r²SCAN run on PrPdSn (#62) finished: mean Bader charge (Pr) = 1.52 e, mean Bader charge (Pd) = -1.09 e, mean Bader charge (Sn) = -0.43 e
r2SCAN+rVV10 run on RbHg2Br5 (#11) finished: mean Bader charge (Rb) = 0.88 e, mean Bader charge (Hg) = 0.69 e, mean Bader charge (Br) = -0.45 e
r²SCAN run on Sc4GeSbTe2 (#10) finished: mean Bader charge (Sc) = 1.59 e, mean Bader charge (Ge) = -1.98 e, mean Bader charge (Sb) = -1.67 e, mean Bader charge (Te) = -1.35 e
r²SCAN run on InTaO3 (C2/m) finished: mean Bader charge (In) = 0.80 e, mean Bader charge (Ta) = 3.01 e, mean Bader charge (O) = -1.27 e